Simulation summary

crystal; system; functional; remark; most strongly bound state energy found, relative to the isolated reactants [eV]; ΔE_rxn from the most strongly bound state found to the separated products [eV]
fluorinated β-Ga2O3(010), with 11.6 F per nm²; ligand transfer F* + SiHCl(CH3)2 → H* + SiFCl(CH3)2, which hands H to a top Ga atom (originally bonded to 3 F and 2 O), 1.37 nm² cell; r2SCAN+rVV10; "not checked against measurements; the surface is metastable, as it has a lower form"; -1.73; 1.16
α-AlF3(01-12) at its sixfold-coordinated site; ligand transfer F* + Hhfac → hfac* + HF, which hands hfac to a top Al atom (originally bonded to 6 F), 1.92 nm² supercell; r2SCAN+rVV10; not checked against measurements; -2.70; 1.68